At the DFT (PBEsol) level, TlGaAs2 (space group P4/mmm) shows a bulk elastic modulus of 61 GPa.

At the GFN1-xTB (tight binding) level, SnGe4Si (space group P3m1) shows a bulk elastic modulus of 67 GPa.

According to PET-MAD-S 1.6 (machine-learned potential), InAlPBi (space group Pmm2) has a bulk elastic modulus of 54 GPa.

According to MACE-MPA-0 (machine-learned potential), NbFeCo3Cu3 (space group P-4m2) has a bulk elastic modulus of 175 GPa.

According to SevenNet-l3i5 (machine-learned potential), cobalt monogermanide (space group Pm-3m) has a bulk elastic modulus of 190 GPa.

At the Stillinger-Weber (force field) level, Hg3Zn2S3Se2 (space group R3m) shows a bulk elastic modulus of 71 GPa.

According to PET-OMat-S (machine-learned potential), LiLu4GaS8 (space group F-43m) has a bulk elastic modulus of 56 GPa.

At the MACE-MPA-0 (machine-learned potential) level, HfTiNi2Si4 (space group Pm) shows a bulk elastic modulus of 139 GPa.

According to DFT (PBEsol), Cd2HgS2Se (space group Imm2) has a bulk elastic modulus of 58 GPa.

At the PET-OMAD-S (machine-learned potential) level, GeTaCSn (space group P3m1) shows a bulk elastic modulus of 107 GPa.

According to MACE-MPA-0 (machine-learned potential), KAsGeO (space group R3m) (remark: doubtful: it relaxed to a cell whose proportions differ from the given one's by over 8%) has a bulk elastic modulus of 12 GPa.

At the DFT (PBEsol) level, HfAl (space group P4/mmm) (on the lattice of TiAl) shows a bulk elastic modulus of 198 GPa.

At the DFT (PBE) level, CsGeClI2 (space group Pmmm) shows a bulk elastic modulus of 18 GPa.

At the MACE-MPA-0 (machine-learned potential) level, In2GaAlO6 (space group R3) shows a bulk elastic modulus of 168 GPa.

At the PET-OMat-S (machine-learned potential) level, YHfNbAl (space group Pmm2) shows a bulk elastic modulus of 82 GPa.

According to DFT (PBEsol), NbMo3N4 (space group P-6m2) has a bulk elastic modulus of 369 GPa.